Calculated properties

PBE0-D3(BJ) on r²SCAN+rVV10 geometries predicts that the reaction La-O + CH3OH → La-OCH3 + H-O of one molecule with one La-O bond in non-crystalline La2Si2O7 (reaction at one typical 2.51 Å bond, where the attacked La has 7 O ligands and the departing O binds 1 Si and 2 La at 97° and 136° to that bond) (remark: a learned potential made the glass; the molecule falls apart with no barrier) has a calculated supercell band gap at Γ in the product state of 6.83 eV.